| compound | space group | case | theory | theoretical lowest direct bandgap [eV] |
|---|---|---|---|---|
| Ba₂O₆PdTi | Fm-3m | constrained to the Ba₂ZrPdO₆ lattice | HSE06 | 1.716 |